r²SCAN predicts that Nb4ZrFe5 in P4/mmm, no. 123 (at 6 GPa) has a transverse speed of sound in a polycrystal of 2.812 km/s and an elastic Debye temperature of 386.0 K.

rVV10 predicts that Pb2In2S3Po2 in P-3m1, no. 164 (remark: doubtful: the cell is unstable against strain in DFT) has an elastic constant C11 of 19.17 GPa, an elastic constant C12 of 56.01 GPa, an elastic constant C13 of 24.38 GPa, an elastic constant C33 of 51.08 GPa and an elastic constant C44 of -10.37 GPa.

r²SCAN predicts that Cr3Si-type Nb3Pt (-2% biaxial strain in the (110) plane) has a density of states within about 0.2 eV of the Fermi level of 1.210 states/eV per atom, an energy relative to the unstrained cell of 14.79 meV/atom and a mean in-plane stress, positive in tension of -7.188 GPa.

RPA@r2SCAN predicts that BiRuO3 in Pm-3m has an energy of formation of -0.77 eV per atom.

HSE predicts that ZrCo2Sb in P63/mmc has a calculated band gap of 0.00 eV.

rMS-RPBEl predicts that Ti4Ga2GeC in P-3m1, no. 164 has a density of states within about 0.2 eV of the Fermi level of 0.647 states/eV per atom.

rVV10 predicts that Mo3VS8 in P63/mmc, no. 194 has a volume of 18.3 Å³ per atom.

GGA-PBEsol predicts that Au2ZnGa3 in P42/mcm, no. 132 has a density of states within about 0.4 eV of the Fermi level of 0.350 states/eV per atom and a highest zone-centre vibration of the computed cell of 186.3 cm⁻¹.

GGA-PBEsol predicts that ordered SnCdSe0.5Te1.5 in I4/mmm, no. 139 has an energy of formation of -0.30 eV per atom.

LDA predicts that CI3F3Si in C2/m, no. 12 (remark: doubtful: it includes the strain energy of another functional's geometry) has an energy of formation of -1.22 eV per atom.

GGA-PBEsol gives MnFe2 in Fmmm, no. 69 (+0.8% biaxial strain in the (001) plane) a volume of 10.8 Å³ per atom.

r2SCAN+rVV10 predicts that PtSnSe3 in P1, no. 1 (P1 order) has a density of 7.098 g/cm³, a mean distance to the nearest neighbour of 2.474 Å, a lattice constant a of 7.439 Å, a lattice constant b of 7.460 Å and a lattice constant c of 10.37 Å.